DFT (PBE) gives orthorhombic BeCsF3 [Pnma] a density ρ of 3.36 g/cm³, an E_hull (compound itself excluded from the hull) of -13 meV/atom and a cohesive energy E_c of 4.73 eV atom⁻¹. r²SCAN+rVV10 predicts that orthorhombic BiMn2LaO [Cmcm] has a density ρ of 7.62 g/cm³, an E_hull (compound itself excluded from the hull) of 27 meV/atom, a cohesive energy E_c of 4.77 eV atom⁻¹ and a density of states at the Fermi level of 0.35 per eV per atom. r²SCAN+rVV10 gives monoclinic YKGeS4 [P2_1/m] a density ρ of 3.16 g/cm³, an E_hull (compound itself excluded from the hull) of 11 meV/atom and a cohesive energy E_c of 4.55 eV atom⁻¹. r2SCAN meta-GGA predicts that monoclinic OsCaSiO5 [C2/c] has a density ρ of 5.98 g/cm³ and a cohesive energy E_c of 6.03 eV atom⁻¹. r2SCAN meta-GGA predicts that triclinic V8Be3MgO24 [P1] has a density ρ of 1.73 g/cm³, an E_hull (compound itself excluded from the hull) of 20 meV/atom and a cohesive energy E_c of 5.86 eV atom⁻¹. r2SCAN meta-GGA predicts that triclinic Cr2Mn3O8 [P1] has a density ρ of 5.17 g/cm³, an E_hull (compound itself excluded from the hull) of 43 meV/atom and a cohesive energy E_c of 5.19 eV atom⁻¹. DFT (PBE) gives cubic Pd3PrO4 [Pm-3n] a density ρ of 8.30 g/cm³, an E_hull (compound itself excluded from the hull) of 42 meV/atom and a density of states at the Fermi level of 0.43 per eV per atom. r2SCAN meta-GGA predicts that perovskite VCdO3 [Pnma] has a density ρ of 6.65 g/cm³, a cohesive energy E_c of 4.94 eV atom⁻¹ and a density of states at the Fermi level of 0.26 per eV per atom. r²SCAN+U+rVV10 predicts that Mn2O3 [P21/c] has a density ρ of 5.04 g/cm³ and an E_hull (compound itself excluded from the hull) of 65 meV/atom. Measurements on Mn2O3 (bixbyite, Tl2O3 type, Ia-3) find a density of 5.032 g/cm³ (298 K, X-ray density). r2SCAN meta-GGA predicts that cubic Bi3Tl9Na4 [Pm-3m] has a density ρ of 8.92 g/cm³, a cohesive energy E_c of 2.02 eV atom⁻¹ and a density of states at the Fermi level of 0.43 per eV per atom. DFT (PBE) predicts that triclinic CuPbF8 [P-1] has a density ρ of 4.24 g/cm³, an E_hull (compound itself excluded from the hull) of 47 meV/atom and a cohesive energy E_c of 2.97 eV atom⁻¹. r2SCAN meta-GGA gives tetragonal CdZr3 [P4/mmm] a density ρ of 7.09 g/cm³, an E_hull (compound itself excluded from the hull) of 14 meV/atom, a cohesive energy E_c of 4.62 eV atom⁻¹ and a density of states at the Fermi level of 0.91 per eV per atom.